r2SCAN+rVV10 predicts that the reaction O-H* + Mn(EtCp)2 → O-Mn(EtCp)* + EtCpH (Mn(EtCp)2 = bis(ethylcyclopentadienyl)manganese) on OH-terminated amorphous SiO2 (4.1 OH nm⁻²) (1.45 nm² cell) (remark: this method missed its lab check on barriers; includes a change of spin, on which the methods differ by about 1 eV; one patch of a glass that a learned potential made; the slab has a lower form) has an activation energy from the adsorbed state of 0.74 eV.
optB88-vdW//r2SCAN+rVV10 gives the reaction SiH3Cl → SiH3* + Cl* on OH-terminated amorphous HfO2 (6.7 OH nm⁻²) (1.19 nm² cell) (remark: r2SCAN+rVV10 missed its lab check on barriers; a lower path may exist; an adduct forms first, over the path's highest saddle; one patch of a glass that a learned potential made) an activation energy from the adsorbed state of 0.04 eV, a transition-state energy (relative to the separated reactants, after an earlier step) of -0.54 eV and a transition-state energy of an earlier step on adsorption (relative to the separated reactants) of -0.37 eV.
r2SCAN+rVV10 gives the reaction MoCl5 → MoCl4* + Cl* at a full inhibitor layer of methanesulfonic acid (bound by MeSO3H → CH3SO3* + ½ H2; 5.6 per nm²) on pristine (100) surface of TiN (1.78 nm² cell) (remark: not checked against measurements; from a constrained structure, not a true saddle; the adsorbed precursor is ionized, so this holds only at about one per cell) an activation energy from the adsorbed state of 4.70 eV.
rev-vdW-DF2//r2SCAN+rVV10 predicts that the reaction MoF6 → MoF6* (between the inhibitors) at a full inhibitor layer of ethanol (bound by EtOH → C2H5O* + ½ H2; 6.7 per nm²) on clean W(110) surface (1.48 nm² cell) (remark: not checked against measurements; the adsorbed precursor is ionized, so this holds only at about one per cell; the top may be a constrained point on the way into the layer) has an activation energy from the adsorbed state of 1.03 eV.
HSE06-D3(BJ)//r2SCAN+rVV10 predicts that the reaction Ru(PhEt)(Et-chd) → Ru(PhEt)* + Et-chd (Ru(PhEt)(Et-chd) = (1-ethyl-1,4-cyclohexadiene)(ethylbenzene)ruthenium) on amorphous MoO3 with 4.1 OH per nm² (a model of molybdenum's native oxide) (1.46 nm² cell) (remark: r2SCAN+rVV10 missed its lab check on barriers; a lower path may exist; from a constrained structure, not a true saddle; its electronic state is in doubt; one patch of a glass that a learned potential made) has an activation energy from the adsorbed state of 0.98 eV and a transition-state energy referenced to the reactants at infinite separation of -1.21 eV.
RPBE//r2SCAN+rVV10 predicts that the reaction Hf(MeCp)2Me(OMe) → Hf(MeCp)2(OMe)* + Me* (Hf(MeCp)2Me(OMe) = methoxo(methyl)bis(methylcyclopentadienyl)hafnium) on Ru(0001), with a full layer of H in fcc hollows (1.01 nm² cell) (remark: r2SCAN+rVV10 missed its lab check on barriers; crowded by its periodic images; from a constrained structure, not a true saddle) has an activation energy from the adsorbed state of 1.77 eV.
ωB97M-V//r2SCAN+rVV10 predicts that the reaction Ru(acac)2(CO)2 → RuC12H14O6* (in which the surface's Si-Si bond parts; Ru(acac)2(CO)2 = bis(acetylacetonato)dicarbonylruthenium) on 2×1-reconstructed Si(100) with both atoms of each dimer terminated by one H apiece (2.36 nm² cell) (remark: r2SCAN+rVV10 missed its lab check on barriers) has an activation energy from the adsorbed state of 2.69 eV and a transition-state energy referenced to the reactants at infinite separation of 1.99 eV.
RPBE//r2SCAN+rVV10 gives the reaction Ru(PhEt)(Et-chd) → Ru(Et-chd)* + PhEt* (Ru(PhEt)(Et-chd) = (1-ethyl-1,4-cyclohexadiene)(ethylbenzene)ruthenium) on clean Cu(111) surface (1.48 nm² cell) (remark: r2SCAN+rVV10 missed its lab check on barriers; the saddle may be that of another motion) an activation energy from the adsorbed state of 1.30 eV and a transition-state energy referenced to the reactants at infinite separation of 1.98 eV.